DFT results

Formula, Symmetry, Case, lab value, Theory, Remark, Result
Zn2SnTe2Se2, P2, -, -, r²SCAN, -, "a-axis length 5.847 angstrom; lattice parameter b 5.839 angstrom; lattice parameter c 5.941 angstrom; D_calc 5.429 g/cm^3; mean nearest-neighbor separation 2.543 angstrom; ∠(a, c) of the conventional cell 92.05 degrees"
W2IrCuAl2, F222, -, -, LDA, doubtful: it includes the strain energy of another functional's geometry, heat of formation -0.1 eV atom⁻¹
Pb3Zn2STe4, Cm, -, -, GW (G0W0@r2SCAN), -, theoretical Eg^dir 1.303 eV
Cu2Al7, P-31m, on the lattice of Ag2Al7, -, optB88-vdW, -, theoretical energy band gap 0.0 eV
solid hydrogen peroxide (HO), -, -, "a = 4.06, c = 8 Å (tetragonal, below -0.9 C)", HSE06+D3, doubtful: two programs disagree under rVV10, a-axis length 4.028 angstrom
Ti2Mo2S5Se3, P3m1, +3.38% shear strain between [11-20] and [1-100], -, optB88-vdW, -, "near-Fermi-level density of states (DOS, window half-width ≈ 0.4 eV) 0.284 states/eV per atom"
WTi3C4, P-6m2, -, -, PET-OMAD-S (machine-learned potential), -, volume per atom 10 A^3/atom
Hf2PdIn, P4/mmm, on the lattice of Hf2CuIn, -, GGA-PBEsol, -, "near-Fermi-level density of states (DOS, window half-width ≈ 0.2 eV) 0.756 states/eV per atom; average Fermi velocity 3.956 10⁵ m/s; direction-averaged Drude plasma frequency 4.620 eV; in-plane Drude plasma frequency 4.573 eV; intraband plasma frequency ωp (E ∥ c) 4.713 eV; direction-averaged resistivity scaling figure of merit (ρ0λ) 11.70 10⁻¹⁶ Ω m²"
CsScTe2, P6_3/mmc, -, -, PET-MAD-S 1.6 (machine-learned potential), -, volume per atom 36 A^3/atom
rhombohedral nickel carbide, -, +1% uniaxial strain along [11-20], -, r²SCAN, -, "near-Fermi-level density of states (DOS, window half-width ≈ 0.2 eV) 0.622 states/eV per atom; E_strain 0.450 meV atom⁻¹; stress along the uniaxial loading direction (positive for tension) 1.559 GPa"
Cd6SeTe5, P3m1, -, -, LDA, -, theoretical energy band gap 0.3 eV
AgCu2SbTe4, I-42m, +0.75% biaxial strain in the (110) plane, -, r2SCAN+D3(BJ), -, "near-Fermi-level density of states (DOS, window half-width ≈ 0.2 eV) 0.163 states/eV per atom; E_strain 0.881 meV atom⁻¹; direction-averaged in-plane stress σip (positive for tension) 0.651 GPa"
Ta2Mn3Si, R-3m, -, -, HSE06, -, theoretical energy band gap 0.0 eV
CaRhSn3, I4mm, -, -, r²SCAN, -, heat of formation -0.5 eV atom⁻¹
WRu3, Pmm2, -, -, GGA-PBEsol, -, wavenumber of the lowest-lying optical phonon at the Brillouin zone centre (negative if imaginary) 118.5 cm^-1; electron-phonon interaction constant lambda 0.629; electron mean free path at 300 K 5.137 nm
AlIn2Se2P2, C2/m, -, -, r²SCAN, -, "near-Fermi-level density of states (DOS, window half-width ≈ 0.2 eV) 0.384 states/eV per atom"
HfTa3CN3, Pm-3m, -, -, r²SCAN, -, bulk elastic modulus 333 GPa
KAcSeTe, R3m, -, -, optB88-vdW, -, volume per atom 37 A^3/atom
YCd2BiO6, R3, -, -, AM05, -, theoretical Eg^dir 1.177 eV
Co4HfV3, Im-3m, -, -, WC, doubtful: it includes the strain energy of another functional's geometry, mixing enthalpy with respect to Pm-3m CoV and Pm-3m CoHf 65.55 meV atom⁻¹
Mo2P3, P-6m2, -, -, HSE06, without LO-TO splitting, highest-frequency Γ mode without LO–TO splitting 588 cm^-1
Sr2Sb2O2S3, C2/m, -, -, r²SCAN, -, me* 0.38 m₀
ordered Si0.5Sn0.5, Cm, at 3 GPa, -, PET-OMat-S (machine-learned potential), -, wavenumber of the lowest-lying optical phonon at the Brillouin zone centre (negative if imaginary) 48.37 cm^-1
GaRhF6, R-3, -, -, GGA-PBEsol, without LO-TO splitting, highest-frequency Γ mode without LO–TO splitting 615 cm^-1